Simulation summary

orthorhombic HfZr3O8 [Pmm2, no. 25], neutral Li_i, 24-atom cell by PBE → total magnetic moment per cell 1 μB, maximum atom-resolved spin moment 0.370 μB
trigonal TiO2 [P3121, no. 152], neutral V_Ti, 27-atom cell by r²SCAN+D3(BJ)-ATM → total magnetic moment per cell 2 μB, maximum atom-resolved spin moment 0.339 μB
tetragonal MgZnO2 [P4/mmm, no. 123], neutral V_Zn, 32-atom cell by r²SCAN (remark: doubtful: the moment doesn't fit the electron count, so bands are partly filled on this k-mesh) → total magnetic moment per cell 1.353 μB, maximum atom-resolved spin moment 0.103 μB
Na4Br3Cl [Pm-3m], Te substituting for Br, 16.7% Te by rVV10 → total magnetic moment per cell 1 μB, maximum atom-resolved spin moment 0.391 μB